Computed values

formula, symmetry, case, measured, functional, remark, result
Sn₄Au₅(110), "I4/m, no. 87", t_film = 14.4 Å, -, GGA-PBEsol, -, work function Φ 4.38 eV
Mn₃RhTe₈, "R-3m, no. 166", "atomically thin sheet, 1 ML", -, rVV10, -, theoretical band gap 0.00 eV
ZnCo₂Sc₂(100), "Immm, no. 71", t_film = 11.8 Å, -, r2SCAN+rVV10, -, theoretical band gap 0.00 eV
Ag₂PtBa₄(110), "C2/m, no. 12", t_film = 4.5 Å, -, GGA-PBEsol, -, work function Φ 2.44 eV
Ruddlesden–Popper Ti₂Sr₃O₇, "I4/mmm, no. 139", "Bi-for-Ti substitution (BiTi), 1-in-8 replacement", "undoped Ti2Sr3O7 (layered perovskite, I4/mmm): band gap = 3.2 eV", r²SCAN, "doubtful: the moment doesn't fit the electron count, so bands are partly filled on this k-mesh", theoretical max. energy gap near EF 1.394 eV; theoretical highest occupied to lowest unoccupied eigenvalue gap 0.000 eV
Ti₅TaO₁₂, "C2/m, no. 12", "N-for-O substitution (NO) (site 2 of 5), 1-in-24 replacement", -, r²SCAN, -, substitution energy E_sub 3.03 eV
CuSbSe(100), "Pmn2₁, no. 31", t_film = 5.7 Å, -, vdW-DF-cx, doubtful: it includes the strain energy of another functional's geometry, surface energy γ 0.68 J m⁻²
Hf₃CN₂, "P4/mmm, no. 123", -, -, rMS-RPBEl, -, density of electronic states g(E) within roughly 0.4 eV on either side of the Fermi level 0.242 states/eV per atom
CdBe2Se3, Cc, -, -, HSE, -, electron band mass 0.22 m0
Mo₂Nb₆Ta(100), "C2/m, no. 12", t_film = 4.9 Å, -, r²SCAN, -, density of electronic states g(E) within roughly 0.2 eV on either side of the Fermi level 0.800 states/eV per atom
Ca2Cu3O5, Cmmm, "(100) surface, 5.8 Å film", -, HSE, -, density of electronic states g(E) within roughly 0.2 eV on either side of the Fermi level 0.175 states/eV per atom
HfAs(001), "Cmcm, no. 63", t_film = 4.4 Å, -, r²SCAN, -, average nearest-neighbor distance ⟨dNN⟩ 2.755 angstrom; distance between the top and bottom atomic planes of the slab 2.527 angstrom; shortest nearest-neighbor distance 2.755 angstrom
ZnCoSc, "P31m, no. 157", "Ir-for-Co substitution (IrCo) (next to 6 Sc and 3 Zn), 1-in-9 replacement", -, r2SCAN+rVV10, -, density of electronic states g(E) within roughly 0.4 eV on either side of the Fermi level 0.705 states/eV per atom
AuCoSr₂N, "P4/mmm, no. 123", "Fe-for-Au substitution (FeAu), 1-in-6 replacement", -, r²SCAN, "doubtful: the cells may be in different spin or electronic states, so their differences needn't come from the stated change", substitution energy E_sub 2.78 eV
Al₄PtSi(10-10), "R-3m, no. 166", t_film = 6.1 Å, -, HSE, -, work function Φ 4.34 eV
Ti₃HfC₂N₂, "P4mm, no. 99", "Mn-for-Ti substitution (MnTi) (site 1 of 3), 1-in-12 replacement", -, HISS, -, total spin moment ms of the cell 3.948 Bohr magnetons; max. atomic spin moment ms 4.252 Bohr magnetons
AlGa₃InSb₅, "Cm, no. 8", -, -, r2SCAN+D3(BJ), doubtful: it includes the strain energy of another functional's geometry, formation energy from the elements -0.20 eV per atom
GaBAsSb, Pmm2, "neutral Sb-on-Ga antisite, 32-atom cell", -, HSE, -, density of electronic states g(E) within roughly 0.4 eV on either side of the Fermi level 0.124 states/eV per atom
Ru₃Ti₅(110), "P4/mmm, no. 123", t_film = 4.3 Å, -, r²SCAN, -, density of electronic states g(E) within roughly 0.2 eV on either side of the Fermi level 1.222 states/eV per atom
AlCo₂Si₂, "P-3m1, no. 164", "Au-for-Al substitution (AuAl), 1-in-6 replacement", -, HSE, doubtful: it includes the strain energy of another functional's geometry, substitution energy E_sub 2.78 eV
Zn₅HgSe₃Te₃, "Cm, no. 8", "Cl-for-Te substitution (ClTe) (site 2 of 3), 1-in-9 replacement", -, r2SCAN+D3(BJ)-ATM, doubtful, substitution energy E_sub 0.34 eV
Sn₃La₆O₂, "I4/mmm, no. 139", -, -, GGA-PBEsol, -, formation energy from the elements -1.55 eV per atom
CsBr3, Pnma, "(010) surface, 9.8 Å film", -, HISS+SOC, -, E_vac − E_CBM 3.47 eV
GaTi₅Si₂, "I4/mcm, no. 140", "neutral Si vacancy (VSi), supercell of 32 atoms", -, optPBE-vdW, -, density of electronic states g(E) within roughly 0.4 eV on either side of the Fermi level 1.191 states/eV per atom